DFT results

compound & space group & case & theory & result \\
\hline
Zr$_{2}$NiAs$_{2}$ & P6$_{3}$/mmc & relaxed using the r2SCAN functional & r²SCAN + spin-orbit coupling & (ρ₀λ)_a, constant mean free path 47.6 ×10⁻¹⁶ Ω m²; ρλ along the c axis at constant λ 45.7 ×10⁻¹⁶ Ω m²; ρλ (constant λ, from direction-averaged σ) 46.9 ×10⁻¹⁶ Ω m² \\
YPd2Ge & Pnma & r2SCAN structure, axes c < b < a & r²SCAN + spin-orbit coupling & (ρ₀λ)_a, constant mean free path 35.3 ×10⁻¹⁶ Ω m²; ρλ along the b axis at constant λ 23.4 ×10⁻¹⁶ Ω m²; ρλ along the c axis at constant λ 49.1 ×10⁻¹⁶ Ω m²; ρλ (constant λ, from direction-averaged σ) 32.8 ×10⁻¹⁶ Ω m² \\